Simulation summary

Task: estimate the HSE06 result for a (0001) film of RuIr2Co2 (about 10 Å thick (on the ordered crystal's own axes), with Rh for the outermost Ir) (remark: doubtful).
Answer: workfunction 5.15 eV

Task: estimate the PBEsol result for tetragonal AlCr (100) (P4/nmm, no. 129) (11.9 Å thick).
Answer: workfunction 4.29 eV

Task: estimate the BLYP result for tetragonal AlZnPdRh (110) (P4mm, no. 99) (4.3 Å thick).
Answer: workfunction 4.16 eV

Q: What does r2SCAN give for trigonal NiPtCo2Fe2 (10-10) (P-3m1, no. 164) (3.5 Å thick)?
A: The workfunction is 4.15 eV.

Q: What does LDA give for monoclinic Ga3La (001) (C2/m, no. 12) (20.8 Å thick)?
A: The workfunction is 4.08 eV.

Q: What does r2SCAN+rVV10 give for rhombohedral ZnNiIrBa (11-20) (R3m, no. 160) (8.5 Å thick)?
A: The workfunction is 3.34 eV.

Task: estimate the HSE06 result for the (11-20) surface of PdSnSe2 (R-3m) (3.9 Å film).
Answer: workfunction 4.68 eV

Task: estimate the LDA result for monoclinic ordered Ta0.5Nb0.5P (010) (Pc, no. 7) (9.4 Å thick).
Answer: workfunction 4.06 eV

Task: estimate the HSE06 result for rhombohedral Zr5C4 (10-11) (R-3m, no. 166) (11.5 Å thick).
Answer: workfunction 3.24 eV

Task: estimate the r2SCAN+SOC result for tetragonal Cu2Au3Ge (110) (P4/mmm, no. 123) (4.4 Å thick).
Answer: workfunction 4.74 eV

Task: estimate the PBEsol result for the (001) surface of Ni4CuSe8 (F-43m) (9.9 Å film).
Answer: workfunction 5.23 eV

Q: What does r2SCAN give for tetragonal CuSr2O2ClI (100) (I4mm, no. 107) (7.9 Å thick)?
A: The workfunction is 4.35 eV.

Q: What does PBEsol give for Ti_Zr[0] in a sheet of TiZr2Te6 (27-atom supercell)?
A: The workfunction is 4.91 eV.

Task: estimate the PBEsol result for ε-nickel nitride (11-20) (11.4 Å thick).
Answer: workfunction 4.64 eV

Task: estimate the PBEsol result for tetragonal PdCo3 (100) (I4/mmm, no. 139) (3.6 Å thick).
Answer: workfunction 4.82 eV

Task: estimate the HSE06 result for a (010)-oriented film of InNb2Ti2 (~11 Å thick, indexed on the ordered crystal's axes, outermost In replaced by Ga) (remark: doubtful: the cells may be in different spin or electronic states, so their differences needn't come from the stated change).
Answer: workfunction 4.09 eV

Q: What does BEEF-vdW give for tetragonal Zn2RuSc2 (110) (I4/mmm, no. 139) (6.8 Å thick)?
A: The workfunction is 4.21 eV.

Q: What does r2SCAN give for a (100) film of Sc2Zn2Sn (about 10 Å thick (on the ordered crystal's own axes))?
A: The workfunction is 3.55 eV.

Q: What does N12 give for a (0001) film of Zr2CuZn6 (about 11 Å thick (on the ordered crystal's own axes), with Hg for the outermost Zn)?
A: The workfunction is 4.17 eV.

Q: What does PBEsol give for monoclinic AgPd6Mn2 (100) (C2/m, no. 12) (16.4 Å thick) (remark: not the ground state)?
A: The workfunction is 4.51 eV.

Q: What does vdW-DF2 give for tetragonal Ru2ZrSi2 (100) (I4/mmm, no. 139) (4.1 Å thick)?
A: The workfunction is 4.98 eV.

Task: estimate the r2SCAN+SOC result for the (110) surface of Nb2CN (Cmc21) (12.4 Å film).
Answer: workfunction 2.89 eV

Task: estimate the HSE06 result for the (100) surface of MgLaRhSi2 (I-4m2) (8.2 Å film).
Answer: workfunction 3.44 eV

Task: estimate the HSE06 result for Te substituting for Bi in a sheet of AlBiSe (1 in 12).
Answer: workfunction 3.47 eV

Q: What does HSE06 give for the (100) surface of La2Zn2In (P4/mbm) (7.2 Å film)?
A: The workfunction is 2.63 eV.

Task: estimate the HSE06 result for a (110) film of La2Sc (about 10 Å thick, with Y for the outermost La).
Answer: workfunction 2.76 eV

Q: What does N12 give for tetragonal VNb4Ge3 (101) (I4/mcm, no. 140) (11.2 Å thick)?
A: The workfunction is 3.80 eV.

Q: What does vdW-DF-cx give for rhombohedral Bi2Sn4P (10-11) (R-3m, no. 166) (7.4 Å thick)?
A: The workfunction is 4.04 eV.

Task: estimate the r2SCAN result for a (100) film of Tc2P3 (about 10 Å thick, with Sb for the outermost P).
Answer: workfunction 4.58 eV

Q: What does mTASK give for orthorhombic SnZr2 (100) (Pnma, no. 62) (11.8 Å thick)?
A: The workfunction is 2.89 eV.

Q: What does PBEsol give for tetragonal Zn2AuMg3 (110) (P4/mmm, no. 123) (9.3 Å thick) (remark: doubtful: the cells may differ in a second way, such as a distortion that only some of them made, so their differences needn't come from the stated change)?
A: The workfunction is 3.95 eV.

Q: What does LDA give for orthorhombic Sn4RhLa2 (010) (Amm2, no. 38) (11.5 Å thick)?
A: The workfunction is 3.94 eV.